Formula, Case, Functional, Remark, "Log10 of the net rate per site in s⁻¹, ignoring competing reactions (150 °C)", "Log10 of the net rate per site in s⁻¹, ignoring competing reactions (250 °C)", "Log10 of the net rate per site in s⁻¹, ignoring competing reactions (350 °C)"
amorphous HfO2 surface bearing 6.7 OH groups per nm², "reaction O-[C3H9Si]* + ZrCp(NMe2)3 → O-Zr(C5H5)(NMe2)2* + [C3H9Si]NMe2 (ZrCp(NMe2)3 = (cyclopentadienyl)tris(dimethylamido)zirconium) at a full inhibitor layer of (dimethylamino)trimethylsilane (bound by SiMe3(NMe2) + H* → SiC3H9* + C2H7N; 2.5 per nm²), less one molecule per cell,, cell footprint 1.19 nm², gas pressure set to 10 Pa", transition-state theory on ωB97M-V//r2SCAN+rVV10, "not checked against measurements; from a constrained structure, not a true saddle; one patch of a glass that a learned potential made; with estimated vibrations", -11.9, -10.8, -10.0